Calculated properties

a-GaZnO (Ga:Zn = 2:1), O atom (of a hydroxyl; neighbours Ga at 1.88 Å (which has 4 O), Zn at 2.02 Å (4 O); H at 0.980 Å; 0.98 Å from the defect) at interstitial H (charge +1; as a hydroxyl; nearest metals Ga at 2.4 Å, Zn at 2.4 Å, Ga at 2.6 Å, Ga at 3.1 Å and Ga at 3.3 Å), convolved with a 1 eV broadening function, energies calibrated on the observed peak of ZnO | r2SCAN with a full core hole (remark: such values missed their lab check; a learned potential made the glass) | X-ray absorption onset E_onset at the O K edge (0.25 Mb criterion) 533.86 eV | O K-edge XAS centroid (528–548 eV) 539.58 eV | oxygen K-edge absorption peak energy (1st of 3 peaks) 535.5 eV | O K-edge absorption peak energy (2nd of 3 peaks) 537.7 eV | position of the 3rd of 3 oxygen K-edge X-ray absorption peaks 540.2 eV
dissociation of adsorbed CH3CHCH into adsorbed CH3CCH and H on the Al/Ru-terminated RuAl(110) surface | harmonic transition-state theory on r2SCAN+rVV10//rev-vdW-DF2 (remark: the same calculation in rev-vdW-DF2 missed its lab check on barriers; the saddle is mainly another motion than the bond's breaking; the slab's lower magnetic state isn't used) | 200 °C forward rate constant, log10(k/s⁻¹) 9.3 | 300 °C forward rate constant, log10(k/s⁻¹) 9.9 | 400 °C forward rate constant, log10(k/s⁻¹) 10.2 | log₁₀(k_−1/s⁻¹), reverse step, per site with θ = 1 for each reacting adsorbate, T = 300 °C 0.8
W(c-CCHCHCHCHCH)* → W* + c-CCHCHCHCHCH* on W(110) | rev-vdW-DF2 (remark: this method missed its lab check; an adsorbate's ring lies on the surface, and has nearly left its metal) | forward activation barrier from the adsorbed reactant 0.81 eV
Ti impurity at the Σ17 (410)/[001] symmetric tilt boundary of fcc Cu, substituted for Cu, areal solute concentration 1.26 atoms/nm² | r2SCAN + Landauer transport (remark: this method missed its lab check on pure metals' clean boundaries; what a magnetic solute adds depends strongly on the functional; the functionals differ on the solute's moment; may not be converged) | RA_doped − RA_clean 0.153 fΩ m² | RA 0.282 fΩ m² | electron reflection coefficient R (mean) 24.3 % | areal Landauer conductance 0.8602 ×10¹⁵ S/m²
Ti2AlN in P63/mmc, hexagonal, In atom occupying an Al lattice site | PBEsol on r2SCAN geometries (remark: not checked against measurements) | solution energy of In relative to bulk In and bulk Al 0.35 eV
centrosymmetric orthorhombic (Pbcn) HfO2 with La dopants on 3.12% and V dopants on 3.12% of the metal sites, relaxed lattice parameters and positions (zero stress), one Hf30LaVO64 SQS, no configurational averaging | r2SCAN+rVV10 | average QTAIM atomic charge of La 2.17 e | average QTAIM atomic charge of Hf 2.73 e | average QTAIM atomic charge of V 2.38 e | average QTAIM atomic charge of O -1.35 e
N atom adsorbed on H-terminated Co(0001) (one H per fcc hollow), adsorbate loading of 1.19 per nm² | vdW-DF2 (remark: at best metastable, as a reacted form is lower in r2SCAN+rVV10) | shortest bond length between an N atom of the adsorbate and an Co atom of the surface 1.79 Å
rutile SnO2 in P42/mnm, Hg on Sn's site, charge -1, spin 1/2, about C2h symmetry, nucleus: Sn with 6 O at 2.05 to 2.07 Å, 6.73 Å from the atom with the most spin, mean of 2 alike | r2SCAN on HSE06 geometries (remark: the isotropic part lacks core polarization) | Fermi contact term of the ¹¹⁹Sn hyperfine interaction -33.4 MHz | ¹¹⁹Sn dipolar hyperfine coupling T (A∥ = a_iso + 2T) -2.92 MHz
the reaction CH3C(CH)(O)O* + O* → CH3C(C)(O)O* + OH* on Ir(100) | optB88-vdW//rev-vdW-DF2 (remark: not checked against measurements) | surface reaction energy ΔE, each adsorbate in its own cell 0.11 eV
Zn_5/SiO2(101) (α-cristobalite, 2.4 OSiMe3 nm⁻², 2.4 OH nm⁻²), lowest-lying isomer found, unreacted with the support | r2SCAN+rVV10 (remark: this method missed its lab check; an atom lies within the surface) | E/atom above the bulk metal 1.21 eV | energy released per atom on forming the adsorbed cluster from free gas-phase atoms (positive if exothermic) 0.48 eV | fragmentation energy, N → 3 + 2 atoms, both fragments adsorbed 0.92 eV
Al-substituted CdTe (F-43m, 3.12% Al occupancy on the Cd site, 4.5×10²⁰ cm⁻³), ordered doping with neutral centers, lattice parameters constrained to undoped r2SCAN+rVV10 values, excluding spin-orbit coupling | r2SCAN meta-GGA (remark: the same calculation in HSE06 missed its lab check; the sampled k-points may miss some valleys) | EF − E_VBM 2.175 eV | increase in the optical gap ΔEg,opt 1.073 eV | conduction-electron optical mass m_opt 0.369 m₀ | Drude plasma frequency 1.30 eV
antipolar Pbca-ZrO2 with 6.25% of the host cations replaced by magnesium and 12.5% by niobium, relaxed lattice parameters and positions (zero stress), one Zr26Nb4Mg2O64 SQS, no configurational averaging | DFT-LDA (remark: not checked against measurements) | relative energy (polar Pca2_1 phase = 0) -8.4 meV per formula unit
baddeleyite (zirconia), Cl atom occupying an O lattice site next to a Ga atom occupying a Zr lattice site, charge +1, spin 1/2, on the O site with 3 Zr at a mean 2.09 Å, about C1 symmetry, nucleus: Zr with 7 O at 2.05 to 2.30 Å, 2.05 Å from the atom with the most spin | HSE06 hybrid DFT (remark: this charge is never the stable one; the isotropic part is numerically unsure by about 3 MHz; the isotropic part lacks core polarization) | smallest-magnitude principal value of the ⁹¹Zr hyperfine tensor 11.6 MHz | intermediate-magnitude principal value of the ⁹¹Zr hyperfine tensor 13.2 MHz | largest-magnitude principal value of the ⁹¹Zr hyperfine tensor 13.9 MHz
a-InGaO (In:Ga = 1:1), In atom (bonded to 5 O; 3.06 Å from the defect) at an O vacancy holding two H (charge +2; as one H on metal and a hydroxyl; the missing O was bonded to 3 In and 1 Ga; nearest metals In at 2.0 Å, In at 2.2 Å, Ga at 2.4 Å, In at 2.8 Å and In at 3.8 Å) | r2SCAN meta-GGA (remark: such values missed their lab check, which had only other elements; a learned potential made the glass) | C_Q(¹¹⁵In) 171 MHz | asymmetry parameter η of the electric field gradient tensor 0.87
Si(100)-(2×1) with one OH and one H on each dimer, all OH on the same side of the dimer row, etch step (*Si)2(*SiH)Si(OH) + HBr(g) → (*Si)2(*SiH)SiBr + H2O(g) (HBr replacing OH), 1.18 nm² slab cell | r2SCAN+rVV10 (remark: not checked against measurements; the surface is metastable, as it has a lower form) | reaction energy from the separated reactants to the separated products -0.28 eV | reaction energy from the separated reactants to the adsorbed products, before desorption -0.67 eV | product desorption energy 0.39 eV
hydroxylated m-HfO2(-111) surface (OH coverage: 2.3 nm⁻² terminal, 2.3 nm⁻² bridging), band of the bend of CH bonded to two C and Ru (mixed with the C-C stretch of CH bonded to two C and Ru; the 3rd highest in wavenumber of 4 such; 3 modes per cell) at the reacting site after the step O-H* + Ru(EtCp)(dmpd) → O-Ru(EtCp)* + Hdmpd (dmpd = 2,4-dimethylpentadienyl), 1.3 nm² per periodic cell | r2SCAN+rVV10 (remark: not checked against measurements; the product may have lower forms) | integrated IR absorption intensity per cell, polarised along the surface normal 4.2 km/mol
amorphous In-Ga-Zn oxide (In:Ga:Zn = 1:1:4), O atom (neighbours Zn at 1.89 Å (which has 3 O), Zn at 1.95 Å (4 O), Zn at 1.99 Å (4 O), Zn at 2.19 Å (4 O); 2.89 Å from the defect) at an O vacancy with one H 2.2 Å away (charge 0; as H on metal; the missing O was bonded to 4 Zn; the metals nearest to the vacant site are Zn at 1.5 Å, Zn at 2.3 Å, Zn at 2.9 Å, Zn at 3.1 Å and Zn at 3.2 Å) | LAK on r2SCAN geometries (remark: a learned potential made the glass; it may ionize in a larger cell; this form is never the stable one in HSE06) | s contribution to the local spin moment in the PAW sphere 0.005 electrons | α minus β p-electron population in the atom's PAW sphere 0.043 electrons
gallium arsenide (GaAs) in F-43m, cubic, Au_Ga at the Ga core of the perfect 60° dislocation, Burgers vector 1/2⟨110⟩, line along ⟨110⟩, glide plane (111), core structure: glide set, with a 5/7 ring and a single period, one defect per 16.0 Å of line | r2SCAN meta-GGA (remark: this method missed its lab check in Si; includes the potential of a charged line, which depends on the cell) | binding energy to the dislocation (positive = attractive) for a mid-gap Fermi level, charge state -2 at the core and -1 in the bulk 1.56 eV | defect–dislocation binding energy for q = -1, positive for attraction 1.41 eV | defect–dislocation binding energy for q = -2, positive for attraction 1.65 eV
zinc-blende indium phosphide in F-43m, cubic, Na in an interstitial position, charge state +1, free-carrier scattering neglected, defect concentration 1 × 10²⁰ cm⁻³, T = 300 K, RTA | HSE06 (partly with r2SCAN force constants) + T-matrix and Boltzmann transport (remark: the same calculation in r2SCAN missed its lab check on dopants that give free carriers; the defect's scattering is probably a little low) | phonon frequency at 50% cumulative lattice thermal conductivity 1.3 THz | mean free path below which phonons carry 50% of the heat 730 nm
amorphous Zr2Al2O7, one triplet O2 molecule | transition-state theory on r2SCAN on r2SCAN+rVV10 geometries (remark: not checked against measurements; a learned potential made the glass; the search can miss sites where the gas takes an electron or reacts; for the intact gas, which may also react with the glass; may be too low, as a cell with no path isn't counted; uncertain by an order of magnitude or more; a real film may be far more permeable; in some cells the gas is partly an ion, which semilocal DFT favours, or some of the gas's spin passes to the glass, or a lower path may be missing) | log10 of the permeation coefficient in mol/(m·s·Pa) (low-pressure limit, 25 °C, median of 3 cells) -95.7 | log10 of the permeation coefficient in mol/(m·s·Pa) (low-pressure limit, 200 °C, median of 3 cells) -66.1 | log10 of the permeation coefficient in mol/(m·s·Pa) (low-pressure limit, 400 °C, median of 3 cells) -51.0
3C-SiC(001)-2×1, otherwise covered with H, reaction F* + H* → HF(g) (recombinative desorption) at the two atoms of one dimer (Si-F and Si-H), in-plane supercell area 1.52 nm² | RPBE//r2SCAN+rVV10 (remark: r2SCAN+rVV10 missed its lab check on barriers; no saddle was found) | ΔE‡ 3.64 eV
single Os adatom on the Ru(10-10) surface | transition-state theory on RPBE with PBEsol's prefactor (remark: the same calculation in r2SCAN+rVV10 missed its lab check on barriers; functionals disagree on its spin; the slab's magnetism may be an artefact) | surface-diffusion hop rate per path, lowest-barrier direction, 25 °C 850 s⁻¹ | surface-diffusion hop rate per path, lowest-barrier direction, 100 °C 70000 s⁻¹ | surface-diffusion hop rate per path, lowest-barrier direction, 250 °C 1.1e+07 s⁻¹ | surface-diffusion hop rate per path, lowest-barrier direction, 400 °C 1.7e+08 s⁻¹
an SnS-type monolayer of SnSiSe2 (Si and Se above, Sn and Se below), uniform polarization reversal at fixed lattice | DFT (PBEsol) (remark: not checked against measurements; the gap closes away from the polar form, so it's sensitive to the k-mesh) | activation barrier for polarization switching 104.17 meV per 4-atom cell
a shorted capacitor of polar (Pca21) Hf0.5Zr0.5O2 (111) between Ir(111) electrodes, 6 cation planes thick, ordered alloy, fcc Ir strained to fit the film, abrupt single-domain model, polarization counted from cubic fluorite, with 1/2 H added for each outermost cation at its top interface, polarized toward the top interface | TASK on r2SCAN+rVV10 geometries (remark: not checked against measurements) | Ez in the film (+z along the out-of-plane polarization) -0.6 MV/cm